| formula | case | functional | remark | +3/+1 trap level above the GaN valence band edge [eV] | trap depth below the GaN conduction band edge, +3/+1 transition [eV] | Fermi level above the amorphous Al₂O₃ VBM at which charge states +3 and +1 have equal formation energy [eV] | (+3/+1) charge transition level below the CBM of amorphous Al₂O₃ [eV] |
|---|---|---|---|---|---|---|---|
| an N vacancy near the interface of Al2O3 on GaN(0001) | 1.5 Å into the GaN from interface 1, the Ga face, (0001), of GaN against Al2O3, at a site bonded to 4 Ga | HSE06 hybrid DFT | one site in one model; the defect moves or rebonds away from this site; includes a wider rearrangement of the stack; not converged with the cell's size; this method missed its lab check | 1.49 | 1.72 | 1.90 | 3.54 |